HSE06 on r²SCAN geometries gives an O atom (bonded to 3 In and 1 Zn; 3.42 Å from the defect) at an O vacancy (charge 0; the missing O was bonded to 1 Ga and 3 Zn; nearest metals Zn at 1.7 Å, Zn at 1.8 Å, Ga at 1.8 Å, Zn at 2.6 Å and In at 3.4 Å) in amorphous InGaZnO<sub>4</sub> (a-InGaZnO<sub>4</sub>) (remark: such values missed their lab check; a learned potential made the glass) a NQCC C_Q for ¹⁷O of -3.31 MHz.